compound	case	theory	remark	forward-switching intrinsic E<sub>c</sub>, from the steepest gradient of the energy–polarization path [MV/cm]	intrinsic coercive field from max. dE/dP along the path, backward switching [MV/cm]
polar o-ZrO<sub>2</sub> with 6.25% of the cations replaced by Ga and 1.56% of the O sites left vacant as compensation	biaxially strained (+3%) (001) film, single Zr<sub>30</sub>Ga<sub>2</sub>O<sub>63</sub> SQS, coherent polarization reversal, O-crossing path through Pbcm (cation planes traversed)	LDA	the same calculation in r2SCAN+rVV10 missed its lab check; the polar phase is strongly distorted; real films switch at far lower fields	15.7	14.4
polar o-ZrO<sub>2</sub> with 6.25% of the cations replaced by La and 1.56% of the O sites left vacant as compensation	(001) film, +1% biaxial strain, Zr<sub>30</sub>La<sub>2</sub>O<sub>63</sub> SQS cell, homogeneous polarization switching via the tetragonal phase	LDA	the same calculation in r2SCAN+rVV10 missed its lab check; the tetragonal structure is distorted; real films switch at far lower fields	13.9	9.0